DFT-r2SCAN predicts that Hf3CBi (space group Cmcm) has a ρ_calc of 13.35 g/cm^3, an energy relative to competing phases of 0 meV per atom, a cohesive energy of 6.38 eV atom⁻¹ and a total density of states (TDOS) at E_F of 0.40 per eV per atom. DFT-r2SCAN predicts that InHg2LiS4 (space group I-4) has a ρ_calc of 5.57 g/cm^3, an energy relative to competing phases of 18 meV per atom and a cohesive energy of 2.76 eV atom⁻¹. DFT-r2SCAN gives PbAl3Au2 (space group P-3m1) a ρ_calc of 9.04 g/cm^3, an energy relative to competing phases of 28 meV per atom, a cohesive energy of 3.76 eV atom⁻¹ and a total density of states (TDOS) at E_F of 0.33 per eV per atom. DFT-PBEsol gives AuRuTa2 (space group P4/nmm) a ρ_calc of 16.66 g/cm^3, an energy relative to competing phases of 43 meV per atom and a total density of states (TDOS) at E_F of 0.60 per eV per atom. r2SCAN+rVV10 gives AlGa3O6 (space group Pna21) a ρ_calc of 5.65 g/cm^3, an energy relative to competing phases of 13 meV per atom and a cohesive energy of 5.43 eV atom⁻¹. DFT-r2SCAN predicts that Sc2Hf5Nb3C10 (space group C2/m) has a ρ_calc of 9.50 g/cm^3, an energy relative to competing phases of 2 meV per atom, a cohesive energy of 7.68 eV atom⁻¹ and a total density of states (TDOS) at E_F of 0.15 per eV per atom. DFT-r2SCAN predicts that ScH2I (space group P21/c) has a ρ_calc of 3.77 g/cm^3, an energy relative to competing phases of 21 meV per atom and a cohesive energy of 3.35 eV atom⁻¹. DFT-r2SCAN predicts that SrSiN2 (space group I-42d) has a ρ_calc of 4.54 g/cm^3, an energy relative to competing phases of 58 meV per atom and a cohesive energy of 5.34 eV atom⁻¹. DFT-r2SCAN gives Y9LiC6 (space group P-31m) a ρ_calc of 4.21 g/cm^3, an energy relative to competing phases of 79 meV per atom, a cohesive energy of 5.60 eV atom⁻¹ and a total density of states (TDOS) at E_F of 0.23 per eV per atom. In experiments on RbBr (Fm-3m), the cohesive energy is 3.05 eV per atom. In experiments on RbBr (cubic, Fm-3m), the density is 3.35 g/cm³ (298 K). r2SCAN+rVV10 gives CsCl-type RbBr (space group Pm-3m) a ρ_calc of 4.06 g/cm^3, an energy relative to competing phases of -315 meV per atom and a cohesive energy of 3.14 eV atom⁻¹. DFT-r2SCAN predicts that Os10Ta3Hf2Sc5 (space group I4/mmm) has a ρ_calc of 15.40 g/cm^3, an energy relative to competing phases of -2 meV per atom, a cohesive energy of 7.52 eV atom⁻¹ and a total density of states (TDOS) at E_F of 0.23 per eV per atom. DFT-r2SCAN gives RbCs2 (space group P42/mnm) a ρ_calc of 1.70 g/cm^3, an energy relative to competing phases of 17 meV per atom, a cohesive energy of 0.70 eV atom⁻¹ and a total density of states (TDOS) at E_F of 1.05 per eV per atom. Experiment gives NbNaO3 (lueshite, Pbcm) a density of 4.44 g/cm³. DFT-r2SCAN gives NbNaO3 (space group Fd-3m) a ρ_calc of 3.86 g/cm^3, an energy relative to competing phases of 118 meV per atom and a cohesive energy of 5.83 eV atom⁻¹. r2SCAN+rVV10 gives MoBi22YAs8Se24 (space group P1) a ρ_calc of 7.40 g/cm^3, an energy relative to competing phases of 96 meV per atom and a cohesive energy of 3.10 eV atom⁻¹. DFT-r2SCAN gives W22N23 (space group Cmmm) a ρ_calc of 14.02 g/cm^3, an energy relative to competing phases of 38 meV per atom, a cohesive energy of 6.80 eV atom⁻¹ and a total density of states (TDOS) at E_F of 0.26 per eV per atom. r2SCAN+U+rVV10 predicts that FeN2O6 (space group Pbca) has a ρ_calc of 2.84 g/cm^3 and an energy relative to competing phases of 22 meV per atom. r2SCAN+rVV10 gives Tl3SbS3 (space group R3m) a ρ_calc of 7.13 g/cm^3 and a cohesive energy of 3.15 eV atom⁻¹. r2SCAN+rVV10 predicts that In31CuP31I (space group R3m) (non-spin-polarized) has a ρ_calc of 4.78 g/cm^3 and a cohesive energy of 3.41 eV atom⁻¹. r2SCAN+U gives MoTa2O6 (space group P2/m) a ρ_calc of 8.59 g/cm^3. r2SCAN+U predicts that NaBa8Cu3(AsO4)7(SO4) (space group Pm) has a ρ_calc of 4.38 g/cm^3 and an energy relative to competing phases of 30 meV per atom. r2SCAN+rVV10 gives HClP7F35 (space group Amm2) a ρ_calc of 2.56 g/cm^3, an energy relative to competing phases of 8 meV per atom and a cohesive energy of 4.07 eV atom⁻¹. r2SCAN+rVV10 gives Ca4SiTe2 (space group I-42d) a ρ_calc of 3.66 g/cm^3, an energy relative to competing phases of 53 meV per atom and a cohesive energy of 3.95 eV atom⁻¹. r2SCAN+rVV10 predicts that Ba3SiO (space group Pnma) has a ρ_calc of 4.86 g/cm^3, an energy relative to competing phases of 115 meV per atom and a cohesive energy of 4.20 eV atom⁻¹. DFT-r2SCAN predicts that Ba6ZrO8 (space group Fm-3m) has a ρ_calc of 5.54 g/cm^3, an energy relative to competing phases of 57 meV per atom and a cohesive energy of 5.70 eV atom⁻¹. DFT-r2SCAN gives CdOsHf2 (space group P4/nmm) a ρ_calc of 14.19 g/cm^3, an energy relative to competing phases of 98 meV per atom, a cohesive energy of 5.81 eV atom⁻¹ and a total density of states (TDOS) at E_F of 0.59 per eV per atom. r2SCAN+rVV10 gives Li2CdS2 (space group Pna21) a ρ_calc of 3.38 g/cm^3 and a cohesive energy of 3.28 eV atom⁻¹. DFT-r2SCAN gives Sc2Mg7 (space group R3m) a ρ_calc of 2.06 g/cm^3, an energy relative to competing phases of 19 meV per atom and a total density of states (TDOS) at E_F of 0.67 per eV per atom. DFT-r2SCAN gives W14Ta12CsSb4 (space group P4/mmm) a ρ_calc of 14.49 g/cm^3, an energy relative to competing phases of 38 meV per atom, a cohesive energy of 7.16 eV atom⁻¹ and a total density of states (TDOS) at E_F of 0.35 per eV per atom. DFT-r2SCAN predicts that In6Sr2BaO12 (space group P-6) has a ρ_calc of 6.91 g/cm^3, an energy relative to competing phases of 18 meV per atom and a cohesive energy of 4.76 eV atom⁻¹. optB88-vdW predicts that InCdI3 (space group Pmma) has a ρ_calc of 5.07 g/cm^3 and an energy relative to competing phases of 37 meV per atom. DFT-r2SCAN gives Nb3BiNa9K3O16 (space group R3m) a ρ_calc of 4.00 g/cm^3, an energy relative to competing phases of 58 meV per atom and a cohesive energy of 4.62 eV atom⁻¹. r2SCAN+U+rVV10 predicts that CrCuO4 (space group P-1) has a ρ_calc of 4.35 g/cm^3.